Relaxed structures from a DFT study of Hf on Nb's site at the 1/2⟨111⟩ screw dislocation in Nb (Im-3m)

They can include metastable forms and reference structures, such as a clean host or a free molecule. Learned potentials proposed many of the starting structures, and made any amorphous part.

The defect in the dipole's cell (HfNb404), relaxed in PBEsol with the first 222 atoms held:
405
Lattice="20.0833 -20.8592 1.4861 20.0833 20.8592 -1.4861 0 0 8.5031" pbc="T T T"
Nb 34.175 3.365 -0.151
Nb 6.013 5.881 -0.106
Nb 15.473 -1.025 0.122
Nb 30.237 1.029 0.224
Nb 10.142 3.651 0.221
Nb 30.234 5.734 0.209
Nb 27.484 -3.616 0.392
Nb 11.457 -8.085 0.644
Nb 11.462 -3.385 0.558
Nb 32.935 1.031 0.701
Nb 8.775 1.329 0.714
Nb 36.821 3.387 0.676
Nb 4.669 3.598 0.686
Nb 26.17 -1.316 1.019
Nb 18.139 -1.093 1.017
Nb 32.847 5.721 0.962
Nb 8.76 5.883 1.038
Nb 22.065 -3.538 1.114
Nb 18.024 -5.757 1.225
Nb 31.607 -1.334 1.165
Nb 7.447 -1.036 1.178
Nb 18.022 -15.104 1.255
Nb 22.016 -12.722 1.275
Nb 18.009 -10.43 1.293
Nb 22.019 -8.134 1.258
Nb 26.105 -5.878 1.344
Nb 14.088 -3.372 1.294
Nb 28.92 3.38 1.321
Nb 26.103 -10.428 1.428
Nb 14.072 -8.076 1.438
Nb 14.071 -12.788 1.451
Nb 35.56 1.017 1.526
Nb 3.401 1.272 1.47
Nb 10.148 -5.739 1.67
Nb 30.24 -3.655 1.658
Nb 10.145 -1.034 1.655
Nb 7.389 3.617 1.793
Nb 20.811 -1.182 1.946
Nb 31.551 3.379 1.945
Nb 20.809 -19.681 2.008
Nb 31.542 8.079 2.007
Nb 20.682 -5.812 2.14
Nb 24.762 -3.595 2.12
Nb 16.736 -3.391 2.119
Nb 28.871 -1.329 2.136
Nb 12.847 -1.041 2.131
Nb 20.678 -15.047 2.173
Nb 20.67 -10.429 2.211
Nb 16.691 -12.777 2.273
Nb 24.733 -12.705 2.3
Nb 24.736 -8.151 2.282
Nb 16.692 -8.084 2.259
Nb 12.761 -5.727 2.421
Nb 38.224 1.089 2.424
Nb 6.077 1.315 2.434
Nb 12.764 -10.432 2.472
Nb 28.852 -5.884 2.488
Nb 27.535 1.036 2.581
Nb 11.511 1.324 2.578
Nb 34.175 3.365 2.683
Nb 6.013 5.881 2.729
Nb 8.831 -3.384 2.768
Nb 23.49 -1.273 2.89
Nb 19.394 -3.457 3.008
Nb 15.473 -1.025 2.956
Nb 30.234 5.734 3.043
Nb 19.392 -17.403 3.054
Nb 19.336 -8.107 3.14
Nb 23.378 -5.862 3.127
Nb 30.237 1.029 3.058
Nb 10.142 3.651 3.055
Nb 15.39 -15.137 3.239
Nb 23.371 -14.994 3.162
Nb 19.334 -12.752 3.156
Nb 23.37 -10.428 3.205
Nb 15.388 -5.726 3.211
Nb 27.484 -3.616 3.227
Nb 15.38 -10.431 3.275
Nb 27.473 -12.699 3.39
Nb 27.478 -8.159 3.373
Nb 11.462 -3.385 3.392
Nb 11.457 -8.085 3.478
Nb 32.935 1.031 3.535
Nb 8.775 1.329 3.548
Nb 36.821 3.387 3.51
Nb 4.669 3.598 3.52
Nb 32.847 5.721 3.796
Nb 22.065 -3.538 3.949
Nb 26.17 -1.316 3.853
Nb 18.139 -1.093 3.851
Nb 8.76 5.883 3.872
Nb 22.059 -17.322 4
Nb 31.607 -1.334 3.999
Nb 7.447 -1.036 4.012
Nb 18.022 -15.104 4.089
Nb 22.016 -12.722 4.109
Nb 18.009 -10.43 4.128
Nb 22.019 -8.134 4.092
Nb 18.024 -5.757 4.059
Nb 14.088 -3.372 4.128
Nb 26.105 -5.878 4.179
Nb 28.92 3.38 4.155
Nb 14.071 -12.788 4.286
Nb 26.103 -10.428 4.262
Nb 14.072 -8.076 4.272
Nb 3.401 1.272 4.305
Nb 35.56 1.017 4.36
Nb 10.148 -5.739 4.504
Nb 30.24 -3.655 4.492
Nb 10.145 -1.034 4.489
Nb 7.389 3.617 4.627
Nb 20.809 -19.681 4.843
Nb 20.811 -1.182 4.78
Nb 31.551 3.379 4.78
Nb 31.542 8.079 4.841
Nb 20.678 -15.047 5.007
Nb 20.67 -10.429 5.046
Nb 20.682 -5.812 4.975
Nb 24.762 -3.596 4.954
Nb 16.736 -3.391 4.953
Nb 28.871 -1.329 4.97
Nb 12.847 -1.041 4.966
Nb 16.691 -12.777 5.107
Nb 24.733 -12.705 5.135
Nb 24.736 -8.151 5.116
Nb 16.692 -8.084 5.093
Nb 12.764 -10.432 5.306
Nb 28.852 -5.884 5.322
Nb 12.761 -5.727 5.255
Nb 38.224 1.089 5.258
Nb 6.077 1.315 5.268
Nb 27.535 1.036 5.416
Nb 11.511 1.324 5.412
Nb 34.175 3.365 5.518
Nb 8.831 -3.384 5.602
Nb 6.013 5.881 5.563
Nb 23.49 -1.273 5.725
Nb 19.394 -3.457 5.843
Nb 15.473 -1.025 5.79
Nb 19.392 -17.404 5.888
Nb 30.237 1.029 5.892
Nb 10.142 3.651 5.89
Nb 30.234 5.734 5.878
Nb 23.371 -14.994 5.996
Nb 19.334 -12.752 5.99
Nb 23.37 -10.427 6.039
Nb 19.336 -8.107 5.975
Nb 23.378 -5.862 5.961
Nb 15.388 -5.726 6.045
Nb 15.39 -15.137 6.073
Nb 15.38 -10.431 6.11
Nb 27.484 -3.616 6.061
Nb 27.473 -12.699 6.225
Nb 27.478 -8.159 6.207
Nb 11.462 -3.385 6.226
Nb 11.457 -8.085 6.313
Nb 36.821 3.387 6.344
Nb 32.935 1.031 6.37
Nb 8.775 1.329 6.382
Nb 4.669 3.598 6.355
Nb 32.847 5.721 6.63
Nb 26.17 -1.316 6.688
Nb 18.139 -1.093 6.686
Nb 8.76 5.883 6.706
Nb 22.059 -17.322 6.834
Nb 22.065 -3.538 6.783
Nb 31.607 -1.334 6.833
Nb 7.447 -1.036 6.847
Nb 18.022 -15.104 6.923
Nb 22.016 -12.722 6.943
Nb 22.019 -8.134 6.926
Nb 18.024 -5.757 6.894
Nb 18.009 -10.43 6.962
Nb 26.105 -5.878 7.013
Nb 14.088 -3.372 6.962
Nb 28.92 3.38 6.99
Nb 14.071 -12.788 7.12
Nb 26.103 -10.428 7.097
Nb 14.072 -8.075 7.106
Nb 3.401 1.272 7.139
Nb 35.56 1.017 7.195
Nb 10.148 -5.739 7.339
Nb 30.24 -3.655 7.327
Nb 10.145 -1.034 7.324
Nb 7.389 3.617 7.461
Nb 20.811 -1.182 7.614
Nb 31.551 3.379 7.614
Nb 20.809 -19.681 7.677
Nb 31.542 8.079 7.675
Nb 20.678 -15.047 7.841
Nb 20.682 -5.812 7.809
Nb 24.762 -3.595 7.789
Nb 16.736 -3.391 7.787
Nb 28.871 -1.329 7.804
Nb 12.847 -1.041 7.8
Nb 16.691 -12.777 7.942
Nb 20.67 -10.429 7.88
Nb 16.692 -8.084 7.927
Nb 24.733 -12.705 7.969
Nb 24.736 -8.151 7.951
Nb 12.764 -10.432 8.14
Nb 12.761 -5.727 8.089
Nb 38.224 1.089 8.092
Nb 6.077 1.315 8.103
Nb 28.852 -5.884 8.157
Nb 11.511 1.324 8.247
Nb 27.535 1.036 8.25
Nb 8.831 -3.384 8.437
Nb 23.49 -1.273 8.559
Nb 19.392 -17.403 8.723
Nb 19.394 -3.457 8.677
Nb 23.371 -14.994 8.831
Nb 19.334 -12.752 8.824
Nb 19.336 -8.107 8.809
Nb 23.378 -5.862 8.795
Nb 15.39 -15.137 8.907
Nb 15.38 -10.431 8.944
Nb 23.37 -10.427 8.874
Nb 15.388 -5.726 8.88
Nb 27.478 -8.159 9.042
Nb 27.473 -12.699 9.059
Nb 22.059 -17.322 9.669
Nb 20.989 17.402 -1.177
Nb 11.524 10.426 -0.653
Nb 27.618 10.428 -0.594
Nb 15.641 8.141 -0.4
Nb 23.696 8.08 -0.379
Nb 19.711 10.424 -0.381
Nb 15.645 12.706 -0.419
Nb 23.696 12.771 -0.393
Nb 19.694 5.8 -0.26
Nb 19.699 15.05 -0.292
Nb 23.646 3.385 -0.238
Nb 15.619 3.59 -0.242
Nb 19.57 1.175 -0.068
Nb 19.572 19.68 -0.131
Nb 10.147 8.156 0.206
Nb 36.98 -1.275 0.407
Nb 4.823 -1.021 0.353
Nb 26.315 8.068 0.439
Nb 14.268 10.423 0.447
Nb 26.316 12.787 0.426
Nb 14.27 5.87 0.534
Nb 26.294 3.366 0.585
Nb 22.363 5.741 0.649
Nb 18.367 8.135 0.632
Nb 22.366 10.425 0.595
Nb 18.37 12.713 0.616
Nb 22.365 15.11 0.62
Nb 18.321 17.326 0.712
Nb 31.619 -5.885 0.841
Nb 18.315 3.525 0.764
Nb 7.538 -5.724 0.917
Nb 22.243 1.087 0.862
Nb 14.211 1.309 0.859
Nb 35.713 -3.602 1.192
Nb 3.562 -3.39 1.205
Nb 28.927 8.08 1.234
Nb 12.898 8.152 1.342
Nb 12.903 12.698 1.324
Nb 25.007 10.427 1.433
Nb 12.897 3.609 1.486
Nb 24.999 5.718 1.504
Nb 16.958 10.424 1.494
Nb 21.078 12.797 1.542
Nb 17.007 14.995 1.547
Nb 24.997 15.135 1.476
Nb 17 5.853 1.582
Nb 21.076 8.052 1.558
Nb 10.152 -10.432 1.682
Nb 30.234 -8.16 1.674
Nb 20.986 3.446 1.706
Nb 20.989 17.406 1.661
Nb 24.908 1.02 1.757
Nb 16.89 1.266 1.822
Nb 34.362 -5.882 1.984
Nb 6.208 -3.369 2.03
Nb 11.527 5.878 2.225
Nb 11.522 10.426 2.18
Nb 27.62 10.427 2.238
Nb 34.304 -1.319 2.278
Nb 2.159 -1.092 2.29
Nb 27.623 5.72 2.292
Nb 15.635 8.141 2.432
Nb 15.638 12.706 2.414
Nb 23.699 12.778 2.44
Nb 28.854 -10.43 2.534
Nb 23.699 8.073 2.454
Hf 19.707 10.425 2.502
Nb 19.703 15.056 2.542
Nb 23.647 3.383 2.596
Nb 15.618 3.587 2.591
Nb 19.699 5.795 2.574
Nb 8.842 -8.084 2.705
Nb 19.572 19.68 2.705
Nb 19.57 1.174 2.767
Nb 32.992 -3.62 2.92
Nb 10.144 8.156 3.041
Nb 36.979 -1.274 3.242
Nb 4.822 -1.022 3.188
Nb 26.314 8.067 3.273
Nb 14.273 10.423 3.289
Nb 26.314 12.788 3.259
Nb 26.294 3.364 3.42
Nb 14.272 5.872 3.367
Nb 22.428 10.425 3.436
Nb 22.36 5.746 3.492
Nb 18.336 8.075 3.475
Nb 18.337 12.774 3.458
Nb 22.362 15.105 3.463
Nb 18.323 17.325 3.546
Nb 18.317 3.526 3.597
Nb 31.619 -5.886 3.675
Nb 22.243 1.086 3.697
Nb 14.212 1.31 3.694
Nb 7.538 -5.724 3.751
Nb 35.711 -3.598 4.025
Nb 3.564 -3.388 4.04
Nb 28.927 8.08 4.069
Nb 12.896 8.152 4.175
Nb 12.9 12.697 4.157
Nb 12.897 3.61 4.32
Nb 24.999 5.716 4.337
Nb 17.019 10.424 4.335
Nb 25.012 10.426 4.275
Nb 24.997 15.138 4.309
Nb 16.996 5.847 4.427
Nb 21.043 8.106 4.398
Nb 21.043 12.743 4.384
Nb 17.003 15 4.392
Nb 10.148 -10.432 4.517
Nb 30.231 -8.16 4.508
Nb 20.988 3.444 4.54
Nb 20.991 17.408 4.494
Nb 24.909 1.019 4.592
Nb 16.891 1.268 4.657
Nb 34.363 -5.884 4.817
Nb 6.208 -3.368 4.865
Nb 11.526 10.426 5.015
Nb 34.304 -1.32 5.113
Nb 2.16 -1.091 5.125
Nb 27.623 5.721 5.127
Nb 11.528 5.879 5.06
Nb 27.619 10.428 5.074
Nb 15.639 12.7 5.248
Nb 15.636 8.147 5.265
Nb 23.692 8.072 5.288
Nb 23.693 12.78 5.274
Nb 28.854 -10.43 5.369
Nb 23.645 3.386 5.43
Nb 15.619 3.589 5.426
Nb 19.703 5.8 5.406
Nb 19.71 10.424 5.386
Nb 19.707 15.05 5.374
Nb 8.842 -8.083 5.541
Nb 19.574 19.68 5.539
Nb 19.571 1.173 5.602
Nb 32.992 -3.621 5.754
Nb 10.145 8.156 5.876
Nb 4.823 -1.021 6.022
Nb 36.98 -1.275 6.077
Nb 26.31 8.069 6.111
Nb 14.276 10.424 6.118
Nb 26.311 12.785 6.097
Nb 14.274 5.873 6.205
Nb 26.294 3.365 6.255
Nb 22.358 5.748 6.321
Nb 18.357 8.12 6.297
Nb 22.382 10.425 6.258
Nb 18.36 12.728 6.28
Nb 22.361 15.103 6.291
Nb 18.316 3.53 6.434
Nb 18.323 17.321 6.383
Nb 31.62 -5.887 6.511
Nb 22.243 1.088 6.532
Nb 14.211 1.31 6.529
Nb 7.537 -5.725 6.586
Nb 35.713 -3.601 6.859
Nb 3.562 -3.391 6.873
Nb 28.925 8.081 6.902
Nb 12.901 8.154 7.008
Nb 12.905 12.696 6.991
Nb 25.005 10.426 7.108
Nb 24.994 15.134 7.142
Nb 12.897 3.61 7.154
Nb 24.995 5.72 7.17
Nb 21.05 8.092 7.238
Nb 17.001 10.423 7.172
Nb 21.053 12.758 7.222
Nb 17.008 14.991 7.224
Nb 30.232 -8.16 7.343
Nb 17.001 5.856 7.258
Nb 10.152 -10.432 7.352
Nb 24.909 1.019 7.426
Nb 20.986 3.449 7.371
Nb 16.89 1.266 7.49
Nb 34.365 -5.885 7.656
Nb 6.208 -3.369 7.7
Nb 34.304 -1.32 7.948
Nb 11.527 5.877 7.893
Nb 2.159 -1.093 7.96
Nb 27.624 5.721 7.96
Nb 28.853 -10.43 8.203
Nb 8.841 -8.085 8.373
Nb 32.993 -3.621 8.588

The defect in the perfect supercell (HfNb215), relaxed in PBEsol with the first 36 atoms held:
216
Lattice="21.3781 0 -0.9448 12.0252 20.8283 0 0 0 8.5031" pbc="T T T"
Nb 8.017 9.257 0
Nb 12.025 11.571 0
Nb 24.05 13.886 0
Nb 20.042 16.2 0
Nb 10.689 9.257 0.945
Nb 6.681 11.571 0.945
Nb 18.706 13.886 0.945
Nb 22.714 16.2 0.945
Nb 9.353 6.943 1.89
Nb 9.353 11.571 1.89
Nb 21.378 13.886 1.89
Nb 21.378 18.514 1.89
Nb 8.017 9.257 2.834
Nb 12.025 11.571 2.834
Nb 24.05 13.886 2.834
Nb 20.042 16.2 2.834
Nb 10.689 9.257 3.779
Nb 6.681 11.571 3.779
Nb 18.706 13.886 3.779
Nb 22.714 16.2 3.779
Nb 9.353 6.943 4.724
Nb 9.353 11.571 4.724
Nb 21.378 13.886 4.724
Nb 21.378 18.514 4.724
Nb 8.017 9.257 5.669
Nb 12.025 11.571 5.669
Nb 24.05 13.886 5.669
Nb 20.042 16.2 5.669
Nb 10.689 9.257 6.614
Nb 6.681 11.571 6.614
Nb 18.706 13.886 6.614
Nb 22.714 16.2 6.614
Nb 9.353 6.943 7.558
Nb 9.353 11.571 7.558
Nb 21.378 13.886 7.558
Nb 21.378 18.514 7.558
Nb 8.019 0.001 -0.001
Nb 4.015 2.315 -0.005
Nb 12.022 2.314 0.002
Hf 20.041 2.314 -0.001
Nb 8.019 4.628 -0.001
Nb 16.022 4.634 -0.001
Nb 4.014 6.946 0.002
Nb 12.022 6.945 0
Nb 20.042 6.956 0
Nb 16.031 9.261 -0.002
Nb 24.053 9.262 0.003
Nb 20.042 11.575 0
Nb 8.016 13.883 -0.001
Nb 16.034 13.886 0
Nb 12.024 16.194 0.001
Nb 28.057 16.195 -0.002
Nb 16.039 18.512 0.002
Nb 24.047 18.512 0
Nb 28.047 20.822 -0.001
Nb 10.687 0.001 0.946
Nb 6.684 2.315 0.943
Nb 14.691 2.313 0.948
Nb 2.683 4.635 0.946
Nb 10.687 4.628 0.946
Nb 6.684 6.944 0.945
Nb 14.692 6.946 0.942
Nb 22.717 6.948 0.949
Nb 18.707 9.264 0.943
Nb 14.697 11.571 0.945
Nb 22.715 11.574 0.946
Nb 10.689 13.882 0.945
Nb 26.723 13.886 0.945
Nb 14.699 16.196 0.946
Nb 10.689 18.503 0.944
Nb 18.709 18.512 0.945
Nb 26.717 18.511 0.942
Nb 14.709 20.823 0.945
Nb 18.677 4.68 0.96
Nb 30.701 20.775 0.961
Nb 21.376 0.007 1.88
Nb 1.393 2.315 1.905
Nb 9.351 2.314 1.89
Nb 17.378 2.315 1.877
Nb 5.349 4.633 1.888
Nb 13.354 4.632 1.89
Nb 21.376 4.623 1.882
Nb 17.363 6.954 1.895
Nb 5.346 9.26 1.891
Nb 13.36 9.257 1.889
Nb 21.379 9.266 1.891
Nb 17.369 11.573 1.889
Nb 25.388 11.574 1.889
Nb 13.363 13.883 1.889
Nb 9.354 16.193 1.888
Nb 17.371 16.198 1.891
Nb 25.385 16.199 1.889
Nb 13.364 18.509 1.893
Nb 29.389 18.503 1.894
Nb 17.374 20.824 1.888
Nb 25.379 20.824 1.89
Nb 8.017 -0.001 2.835
Nb 16.025 0 2.833
Nb 4.019 2.315 2.839
Nb 12.025 2.314 2.835
Nb 8.017 4.629 2.835
Nb 16.026 4.628 2.832
Nb 4.015 6.948 2.835
Nb 12.022 6.944 2.836
Nb 20.046 6.951 2.833
Nb 16.033 9.259 2.831
Nb 24.051 9.258 2.835
Nb 20.042 11.575 2.835
Nb 8.017 13.884 2.834
Nb 16.035 13.884 2.835
Nb 12.026 16.192 2.835
Nb 28.058 16.198 2.832
Nb 16.04 18.509 2.834
Nb 24.048 18.512 2.835
Nb 20.042 2.315 2.883
Nb 10.688 0 3.78
Nb 6.683 2.314 3.777
Nb 14.695 2.314 3.776
Nb 2.676 4.636 3.778
Nb 10.688 4.628 3.78
Nb 18.7 4.639 3.785
Nb 6.683 6.945 3.78
Nb 14.694 6.944 3.781
Nb 22.716 6.947 3.777
Nb 18.706 9.261 3.781
Nb 14.697 11.572 3.78
Nb 22.715 11.574 3.78
Nb 10.69 13.882 3.779
Nb 26.722 13.883 3.78
Nb 14.698 16.2 3.779
Nb 10.695 18.507 3.776
Nb 18.708 18.512 3.78
Nb 26.72 18.512 3.781
Nb 14.702 20.821 3.778
Nb 30.726 20.818 3.783
Nb 5.346 -0.001 4.725
Nb 13.36 -0.002 4.722
Nb 1.347 2.315 4.729
Nb 9.353 2.314 4.724
Nb 17.358 2.314 4.718
Nb 5.346 4.63 4.725
Nb 13.36 4.63 4.722
Nb 21.383 4.639 4.719
Nb 17.368 6.946 4.725
Nb 5.345 9.259 4.725
Nb 13.361 9.258 4.722
Nb 21.377 9.262 4.722
Nb 17.368 11.573 4.723
Nb 25.387 11.573 4.724
Nb 13.362 13.884 4.724
Nb 9.354 16.195 4.726
Nb 17.37 16.199 4.726
Nb 25.386 16.198 4.723
Nb 13.363 18.512 4.722
Nb 29.393 18.51 4.725
Nb 20.041 2.316 5.618
Nb 8.018 0 5.668
Nb 4.011 2.314 5.671
Nb 12.023 2.314 5.671
Nb 8.018 4.628 5.668
Nb 16.029 4.637 5.668
Nb 4.011 6.945 5.667
Nb 12.023 6.945 5.668
Nb 20.036 6.951 5.67
Nb 16.033 9.257 5.668
Nb 24.051 9.259 5.671
Nb 20.041 11.575 5.668
Nb 8.016 13.883 5.668
Nb 16.034 13.885 5.668
Nb 12.025 16.197 5.666
Nb 28.059 16.198 5.668
Nb 16.037 18.513 5.667
Nb 24.048 18.512 5.668
Nb 12.031 20.82 5.661
Nb 28.056 20.82 5.669
Nb 2.68 0.002 6.614
Nb 10.689 -0.001 6.613
Nb 18.708 0.006 6.62
Nb 6.681 2.315 6.613
Nb 14.686 2.314 6.608
Nb 22.705 2.314 6.625
Nb 2.68 4.629 6.615
Nb 10.689 4.629 6.613
Nb 18.707 4.624 6.622
Nb 6.684 6.944 6.612
Nb 14.691 6.948 6.613
Nb 22.721 6.955 6.608
Nb 18.705 9.266 6.612
Nb 14.696 11.573 6.612
Nb 22.714 11.573 6.614
Nb 10.688 13.883 6.613
Nb 26.721 13.883 6.614
Nb 14.698 16.199 6.616
Nb 10.685 18.507 6.614
Nb 18.709 18.513 6.612
Nb 26.716 18.509 6.613
Nb 17.312 2.314 7.542
Nb 21.407 4.682 7.54
Nb 9.355 2.315 7.558
Nb 5.351 4.633 7.557
Nb 13.357 4.633 7.559
Nb 17.366 6.949 7.553
Nb 5.346 9.258 7.559
Nb 13.36 9.26 7.557
Nb 21.377 9.264 7.56
Nb 17.368 11.574 7.558
Nb 25.386 11.571 7.559
Nb 13.361 13.885 7.558
Nb 9.352 16.191 7.557
Nb 17.371 16.2 7.559
Nb 25.385 16.197 7.557
Nb 13.368 18.504 7.552
Nb 29.393 18.509 7.554
Nb 17.376 20.825 7.557
Nb 25.382 20.824 7.56
Nb 12.054 20.778 8.486
